Simulation summary

At the vdW-DF level, SrPdZn (P-6m2) shows an atomic volume of 26 Å3/atom. At the DFT (r2SCAN) level, AgZn3InO5 (P1) shows an atomic volume of 13 Å3/atom. At the PET-MAD-S 1.6 (machine-learned potential) level, Ta2MoZn (P4/mmm) (remark: without LO-TO splitting) shows a maximum zone-center phonon frequency (no LO-TO splitting) of 219 cm-1. At the DFT (LDA) level, ScInSb2Te6 (R3m) (on the lattice of ScBiSb2Te6) shows a mean density of states in a window of roughly ±0.2 eV centred on E_F of 0.262 states/eV per atom. At the DFT (r2SCAN) level, NaIrS2 (R3m) shows a hole effective mass m_h* harmonically averaged over directions of 1.000 m_e. According to TASK, Ba4Li3AgAs4 (Imm2) has a hole effective mass m_h* harmonically averaged over directions of 0.363 m_e. At the HSEsol level, ZrV3Ru4 (P4/mmm) shows a mean density of states in a window of roughly ±0.2 eV centred on E_F of 0.309 states/eV per atom, a spin polarization near the Fermi level of 50.93 % and a largest atomic spin magnetic moment of 2.035 Bohr magnetons. At the DFT (PBEsol) level, MgLaAu2Zn2 (P-3m1) shows an elastic stiffness c33 of 106.6 GPa, an elastic stiffness c44 of 6.37 GPa, a Drude plasma energy ħω_p averaged over directions of 4.705 eV, a bare in-plane plasma frequency ω_p,ab of 4.999 eV, an intraband plasma frequency ω_p (E ∥ c) of 4.053 eV and a directionally averaged resistivity–mean free path product of 13.18 10⁻¹⁶ Ω m².